With rev-vdW-DF2, we obtain for Ni(CO)4 adsorbed on Ni-terminated δ-Ni2Si(100) (axes b < a < c) precovered with 5.7 CH3 per nm² (in-plane cell area 1.05 nm²) (remark: the layer rearranges into a higher form than its reference, and a lower one may exist; it may split as it lands) a shortest bond between an Ni atom of the adsorbate and an Ni atom of the surface of 2.56 Å, a d_min(C–Ni), adsorbate C to surface Ni of 1.83 Å, a longest Ni-C bond length in the adsorbate of 1.99 Å and a longest C-O bond length in the adsorbate of 1.18 Å.